Computed values

Sn2Ge5Si (P3m1), +3% uniaxial strain along [0001] | DFT-PBEsol (remark: without LO-TO splitting) | top optical phonon: 350 cm⁻¹
In6PAs5 (P-4m2, #115) | PET-MAD-S 1.6 (machine-learned potential) (remark: without LO-TO splitting) | top optical phonon: 302 cm⁻¹